First-principles data

[PBEsol on HSE06 geometries] zinc-blende GaAs (F-43m), Ga on As's site next to O on As's site, charge 0, spin 1/2, about C1 symmetry: total arsenic spin population = 0.43 electrons, total gallium spin population = 0.56 electrons, total oxygen spin population = 0.00 electrons